DFT results

vacancy-compensated Er-doped Pca2₁ Hf0.5Zr0.5O2, Er on 6.25% of cation sites and vacancies on 1.56% of O sites, (111) film at -2% biaxial strain, one quasi-random Hf15Zr15Er2O63 cell, uniform polarization reversal with the polar and spacer layers swapping roles
functional: HSE06 on r2SCAN+rVV10 geometries
remark: 4f levels left out
computed band-gap energy (at the transition state): 5.2 eV

an extra Bi atom in amorphous Ta50C25N25, relaxed from the largest voids, mean over sites
functional: PBEsol on r2SCAN geometries
remark: the same calculation in r2SCAN missed its lab check; a learned potential made the glass; other atoms move most in some hops; an estimate, as the glass settled further at some sites; single hops understate the barrier to diffusion
E_sol at the saddle point of the easiest hop, referenced to bulk Bi: 5.83 eV

Al4Ca [I4/mmm], interstitial O next to a vacancy of Ca
functional: PBEsol + defect scattering theory
remark: not checked against measurements
direction-averaged residual resistivity per atomic percent in the dilute limit: 32.7 μΩ cm per at.%

gas-phase reaction Sn(CH3)4 + CH3OH → Sn(CH3O)(CH3)3 + CH4
functional: transition-state theory with Eckart tunneling on ωB97M-V//ωB97X-D3(BJ)
remark: this method missed its lab check on rates
log10 of the reaction efficiency k/k_coll at 100 °C in the high-pressure limit: -22.7
log10 of the reaction efficiency k/k_coll at 200 °C in the high-pressure limit: -18.9
log10 of the reaction efficiency k/k_coll at 300 °C in the high-pressure limit: -16.4
log10 of the reaction efficiency k/k_coll at 400 °C in the high-pressure limit: -14.6

α-cristobalite SiO2(101) surface with 4.9 single silanol groups/nm², reaction O-Sn(tBu)(NMe2)2* + H2O → O-Sn(tBu)(NMe2)(OH)* + HNMe2 (co-reactant's ligand exchange; following O-H* + Sn(tBu)(NMe2)3 → O-Sn(tBu)(NMe2)2* + HNMe2; the grafted Sn is bonded to one O of the surface), 1.63 nm² cell
functional: r2SCAN+rVV10
ZPE correction to the activation energy relative to the adsorbed state: -0.02 eV
ZPE contribution to the barrier height measured from the separated reactants: 0.07 eV
change in zero-point energy upon adsorption, before any reaction: 0.09 eV
ZPE correction to the reaction energy from separated reactants to separated products: 0.08 eV

amorphous In-Ga-Zn-O (In:Ga:Zn = 3:1:1), O atom (bonded to 2 In and 1 Zn; 1.93 Å from the defect) at interstitial H (charge +1; as a hydroxyl; nearest metals Ga at 2.4 Å, Zn at 2.4 Å, Zn at 2.7 Å, In at 3.0 Å and In at 3.2 Å)
functional: DFT-r2SCAN
remark: such values missed their lab check; a learned potential made the glass
electric quadrupole coupling constant C_Q of the O-17 nucleus: 4.32 MHz
EFG asymmetry parameter η: 0.53

baddeleyite-type hafnia, Sc_Hf-S_O pair, charge 0, spin 1/2, on the O site with 3 Hf at a mean 2.08 Å, about C1 symmetry, nucleus: Hf with 6 O at 2.07 to 2.19 Å and 1 S at 2.44 Å, 2.44 Å from the atom with the most spin
functional: PBEsol on HSE06 geometries
remark: this charge is never the stable one
atomic spin population (Voronoi partitioning): 0.002 electrons

reaction HI* → H* + I* on Ru(0001) precovered with 3.1 Me-amd per nm², 1.59 nm² cell, Me-amd: N,N'-dimethylacetamidinate
functional: harmonic transition-state theory on RPBE//rev-vdW-DF2
remark: the saddle is mainly another motion than the bond's breaking
300 °C reverse rate constant per site at unit coverages, log10(k/s⁻¹): -11.6

InGaZnO4 [P2/m], N on O's site next to a vacancy of In, Ga and Zn ordered in rows, charge +1, spin 1/2, on the In site with 6 O at a mean 2.19 Å and the O site with 1 Ga and 3 In at a mean 2.15 Å, about C1 symmetry, nucleus: Ga with 5 O at 1.86 to 2.11 Å, 2.95 Å from the atom with the most spin
functional: DD-PBE0 on HSE06 geometries
remark: the isotropic part lacks core polarization
⁶⁹Ga isotropic hyperfine coupling: 22.9 MHz
anisotropic part (A∥ − a_iso)/2 of the ⁶⁹Ga hyperfine interaction: 1.75 MHz

SiH3Cl* → SiH3* + Cl* on the Si-terminated tetragonal MoSi2(112) surface with 4.0 N(CH3)2/nm² preadsorbed, 1.24 nm² cell
functional: rev-vdW-DF2
remark: this method missed its lab check on clean surfaces' barriers; an adsorbed state may be short-lived; the barrier may be too low, as DFT didn't follow the whole path
transition-state energy relative to the separately adsorbed products: 2.03 eV

the gas-phase dissociative ionization e⁻ + La(SiMe3)Cl2 → LaCl2⁺ + SiMe3 + 2 e⁻
functional: ωB97M-V//ωB97X-D3(BJ)
remark: not checked against measurements
thermodynamic threshold energy at 0 K: 8.32 eV

the reaction 2 Mo(C6H6)2(g) + (CH3)3CNH2(g) → Mo2N(s) + 5/2 C6H6(g) + CH3C(CH2)CH3(g) + 3 CH2CCH2(g)
functional: r2SCAN+rVV10//rev-vdW-DF2
remark: this method missed its lab check, putting depositions too far uphill
electronic reaction energy ΔEr: 2.44 eV
free energy change of the reaction at 200 °C, 1 bar of each gas: -1.11 eV
free energy change of the reaction at 300 °C, 1 bar of each gas: -1.77 eV
free energy change of the reaction at 400 °C, 1 bar of each gas: -2.43 eV

bare Ir(111), ordered monolayer of the thiol C11H24S (R-SH → RS* + ½ H2, R = undecyl), 3.93 molecules per nm², 1 per cell
functional: rev-vdW-DF2
remark: this kind of calculation missed its lab check; such tilts were far too large
polar angle of the tail axis measured from the substrate normal: 47 °

ruthenium substituting for aluminum at the coincidence interface of NiAl(110) with body-centered cubic tantalum (110), one solute atom per 0.70 nm², matched at 2:3 surface cells, rotated by 0°, Ta strained by 0.1% and 0.1%
functional: DFT-r2SCAN
remark: not checked against measurements; an idealized interface, with no sites tried inside the Ta; the conductor would break within itself first
ΔEFS of a substitutional solute, bulk NiAl site to NiAl fracture surface (negative if bound): -0.07 eV

NbAl3 [I4/mmm], Cd migration by the vacancy mechanism, on Al's site, paired with a vacancy of Al
functional: RPBE on r2SCAN geometries
remark: the same calculation in r2SCAN missed its lab check
Q at fixed vacancy concentration: 0.92 eV

Ti substituting for Al at the coincidence interface of Al-terminated θ-CuAl2(001) with Ti(0001), one solute atom per 1.08 nm², matched at 3:15 surface cells, rotated by 15°, Ti strained by 0.1% and -3.6%
functional: RPBE
remark: not checked against measurements; an idealized interface, with no sites tried inside the Ti; the partner has distorted; the interface was relaxed in a higher electronic state
impurity segregation energy at the most favourable site with respect to a substitutional lattice site in bulk CuAl2 (negative = exothermic): -0.17 eV